Calculated properties

| crystal | case | functional | remark | result |
|---|---|---|---|---|
| O* + HCl* → OH* + Cl* on IrSi(011) (Si termination, cell axes b < a < c) | - | harmonic transition-state theory on optB88-vdW//rev-vdW-DF2 | the same calculation in rev-vdW-DF2 missed its lab check on barriers | lg(kf/s⁻¹) at 200 °C, site-normalised, unit coverages 11.3; lg(kf/s⁻¹) at 300 °C, site-normalised, unit coverages 11.6; lg(kf/s⁻¹) at 400 °C, site-normalised, unit coverages 11.8; lg(k_rev/s⁻¹) at 300 °C, site-normalised, unit coverages -8.1 |
| amorphous In-Zn oxide (In:Zn = 1:3) | Zn atom (with a share of the trapped electrons; neighbours O at 1.96, 2.00 and 2.15 Å; nearest metal Zn at 2.60 Å; 1.76 Å from the defect) at an O vacancy holding one H (charge -1; as H on metal; the missing O was bonded to 1 In and 3 Zn; nearest metals Zn at 1.5 Å, Zn at 1.8 Å, In at 2.0 Å, Zn at 2.5 Å and Zn at 3.1 Å) | HSE06 on r2SCAN geometries | such values missed their lab check; a learned potential made the glass; it may ionize in a larger cell; metals trap two of the electrons, and in HSE06 such forms are almost never as stable as charge +1 | ⁶⁷Zn NMR quadrupolar coupling parameter C_Q 16.7 MHz; EFG tensor asymmetry 0.67 |
| perovskite SrTiO3 with 7 Ba for Sr in 8 formula units | one quasi-random cell, stress-free, space group R3m, pseudocubic axes a ≤ b ≤ c, single domain at 0 K and fixed strain | DFT-LDA | the same calculation in r2SCAN+rVV10 missed its lab check; seems to include a switch that may be irreversible; the cell is polar, so this may be a frozen ferroelectric's response; omits the quantum motion that keeps real SrTiO3 non-polar | secant permittivity along c between ±1 MV/cm 257; induced polarization at 1 MV/cm in the stiffer direction along the c axis 6.68 μC cm⁻²; charged energy density at 1 MV/cm along c, in the less polarisable sense 3.00 J/cm³; field-induced polarization at 1 MV/cm along c (softer field polarity) 38.69 μC cm⁻²; Wst at 1 MV/cm (field along the softer of ±c) 3.37 J/cm³ |
| [Bi(H2O)8]³⁺(aq) + C3H4N2(aq) ⇌ [Bi(C3H4N2)(H2O)7]³⁺(aq) + H2O | ligand, in any protonation state: imidazole | ωB97M-V/C-PCM//B3LYP-D4 with no outer waters | the same calculation in ωB97M-V/SMD missed its lab check | log₁₀ K_bind (25 °C) 7.3 |
| bare cubic TaN(100), distorted | butylphosphonic acid adsorbed, 1.54 nm² cell | transition-state theory on rev-vdW-DF2//r2SCAN+rVV10 | not checked against measurements; a structure isn't fully relaxed; its electronic state is in doubt; the adsorbed molecule has all but reacted; the ideal slab's distortion is peculiar to this cell | molecular desorption activation energy from the local Arrhenius slope at 250 °C 2.33 eV; log10 of the molecular desorption rate constant in s⁻¹ at 150 °C -7.2; log10 of the molecular desorption rate constant in s⁻¹ at 250 °C -1.8; log10 of the molecular desorption rate constant in s⁻¹ at 350 °C 1.8; log10 of the molecular desorption rate constant in s⁻¹ at 450 °C 4.3 |
| amorphous oxide with a metal composition of In:Ga:Zn = 4:1:1 | In atom (bonded to 5 O; 3.73 Å from the defect) at an O vacancy holding one H (charge +1; as H on metal; the missing O was bonded to 2 In and 2 Ga; nearest metals Ga at 1.8 Å, Ga at 2.0 Å, In at 2.3 Å, In at 2.4 Å and Ga at 3.4 Å) | LAK on r2SCAN geometries | such values missed their lab check, which had only other elements; a learned potential made the glass | ¹¹⁵In NMR quadrupolar coupling parameter C_Q -218 MHz |
| α-cristobalite SiO2(101) with a single-silanol density of 4.9 nm⁻² | band of the Si-I stretch of I bonded to Si (mixed with the skeletal bend at SiH2 bonded to I and O; one mode per cell) at the reacting site before the step O-SiH2I* + H2O → O-SiH2(OH)* + HI (earlier: SiH2I2 binds at O-H and loses I as HI), 1.6 nm² cell | DFT (PBEsol) | not checked against measurements; less sure, as it couples to atoms that were held | IR band intensity per simulation cell (electric field along the surface normal) 4.6 km/mol |
| gaseous ZrCl3(NHMe) | name: trichloro(methylamido)zirconium | binary-encounter-Bethe (BEB) theory on Hartree-Fock orbitals with an ωB97M-V threshold | not checked against measurements; Hartree-Fock's electronic state may differ from DFT's | Maxwellian electron-impact ionization rate coefficient at Te = 2 eV 2.8e-16 m³/s; Maxwellian electron-impact ionization rate coefficient at Te = 3 eV 2.8e-15 m³/s; Maxwellian electron-impact ionization rate coefficient at Te = 5 eV 2.1e-14 m³/s; Maxwellian electron-impact ionization rate coefficient at Te = 10 eV 1.2e-13 m³/s |